DFT results

[HSE06 hybrid DFT] Pt₂Ni₃Sn₄ [P3m1], (112̄0) surface plane, 4.2 Å film: density of electronic states g(E) within roughly 0.2 eV on either side of the Fermi level = 0.409 states/eV per atom
[GGA-PBEsol] CaHBr₂ [P1̄], Cl dopant on a Br site (site 2 of 2), 1 in 16: energy of substitution = -0.4 eV
[HSE06 hybrid DFT] Fe₃PtNi₃ [I4mm], (100) surface plane, 6.4 Å film: density of electronic states g(E) within roughly 0.2 eV on either side of the Fermi level = 0.249 states/eV per atom, spin polarization P close to the Fermi level = 2.06 %, largest atomic spin magnetic moment = 3.427 μB
[r2SCAN meta-GGA] ordered Mo₀.₇₅W₀.₂₅Pt₂ [C2/m]: crystallographic density Dx = 18.54 g/cc, ⟨dNN⟩ = 2.729 Å, cell length a = 9.191 Å, lattice constant b = 8.314 Å, c = 4.830 Å, angle β between the conventional lattice vectors a and c = 99.42 degrees
[GGA-PBEsol] Ga₃Al₂NP₄ [Cm], Sb dopant on a P site (site 1 of 4), 1 in 12: theoretical largest Eg near the Fermi energy = 0.551 eV, theoretical electronic gap between occupied and empty levels = 0.551 eV
[r2SCAN meta-GGA] PdAuAgIn [I4̄m2], (100) surface plane, 6.2 Å film: specific surface energy = 1.0 J/m^2
[GGA-PBEsol] HfZr2NbN4 [P4/mmm], Bi substituting for Zr, 1 in 8: density of electronic states g(E) within roughly 0.4 eV on either side of the Fermi level = 0.343 states/eV per atom
[HSE06 hybrid DFT] CuBSSe [I212121]: theoretical largest Eg near the Fermi energy = 2.560 eV, theoretical electronic gap between occupied and empty levels = 2.560 eV
[PET-MAD-S 1.6 (machine-learned potential)] BaGa2Ge2 [Cmcm] (remark: without LO-TO splitting): highest optical phonon frequency at Γ = 242 cm⁻¹
[r2SCAN+rVV10] Au₂Ag₆Sb [Immm], (010) surface plane, 4.3 Å film (remark: doubtful): work function φ = 4.1 eV
[PET-OMat-S (machine-learned potential)] NbV₅CoRh [Pmm2]: G_Hill = 89.80 GPa, E_VRH = 234.8 GPa, ω_max(Γ) of the simulation cell = 350.7 cm⁻¹, Nb₆CoRh–V₆CoRh mixing energy (Pm3̄ endmembers as reference) = 42.13 meV per atom, νH = 0.307, longitudinal wave velocity of the polycrystalline aggregate = 6.487 km s⁻¹
[PET-MAD-S 1.6+D3(BJ) (machine-learned potential)] Ga₅Al₃As₂Sb₆ [Pm], neutral Ga-on-Sb antisite (site 6 of 6), 32-atom cell, from the pure elements: ΔEf = 1.4 eV
[B3LYP] ordered GaAs₀.₆₂₅Sb₀.₃₇₅ [Pmm2], neutral As-on-Ga antisite (site 1 of 6), 32-atom cell (remark: doubtful): total spin magnetic moment of the cell = 0.250 μB, largest atomic spin magnetic moment = 0.040 μB
[GGA-PBEsol] NbCo₈ [Immm]: volume per atom = 11 Å3/atom
[mBEEF] LiCNS [Pnma], neutral C-on-S antisite, 32-atom cell, from the pure elements (remark: doubtful: it includes the strain energy of another functional's geometry): ΔEf = 4.2 eV
[MACE-MPA-0 (machine-learned potential)] Ba₂ZnO₃ [C2/c], Ge dopant on a Zn site, 1 in 4: energy of substitution = 0.6 eV